Calculated properties

[r2SCANh] Bi8GeSi7O28 [Cm]: theoretical SOC-corrected band gap = 2.93 eV, mass density = 6.49 g/cc, decomposition energy (negative if stable) = 61 meV per atom
[r2SCAN+rVV10] BiErCl₆ [Amm2]: modulus of rigidity (G) = 17 GPa, Young's modulus = 43 GPa
[r2SCAN+rVV10] Hf₄LiN₅ [I4/m]: enthalpy of formation = -1.9 eV per atom
[r2SCAN] ScRuGe2 [Pbam]: enthalpy of formation = -0.7 eV per atom
[r2SCAN] Al₄CdSb₄S [Imm2]: modulus of rigidity (G) = 29 GPa, Young's modulus = 75 GPa
[r2SCAN] OsTa₁₁Si₂₄ [C2], (21-1) slab: surface energy γ = 2.0 J m⁻²
[HSE06] PbTi2O6 [C2/m]: enthalpy of formation = -2.4 eV per atom
[r2SCAN] NaSi₂N₃ [Cmc2₁]: enthalpy of formation = -1.2 eV per atom
[r2SCAN] Ba2Cu2Al [R-3m]: V/N = 31 Å³/atom
[r2SCAN] In₂Sc₄O₉ [P-3c1], Ag interstitial (remark: may include the filling of a band, with the framework broken): Ag–host binding energy for a single guest atom = -5.84 eV
[DD-r2SCANH with spin-orbit coupling] Zn₂SrO₃ [Immm]: Eg^dir − Eg (DD-r2SCANH) = 0.67 eV
[PBEsol] Cr₃Si₄ [I4/mmm], (112) slab, non-spin-polarized: surface energy γ = 2.4 J m⁻²
[r2SCAN] Mn₃ZnO₇ [R-3], neutral vacant O site, O-rich conditions: formation energy = 3.2 eV
[LDA] vulcanite (cupric telluride) [Pmmn]: total magnetic moment per atom = 0.0 Bohr magnetons per atom
[r2SCAN] Ni₄LaSb₃O₁₂ [P1], (-111) slab: surface energy γ = 1.0 J m⁻²
[r2SCAN+rVV10] Ba₄GeSiS₈ [Pmc2₁]: mass density = 4.08 g/cc, decomposition energy (negative if stable) = 10 meV per atom, cohesive energy = 4.85 eV per atom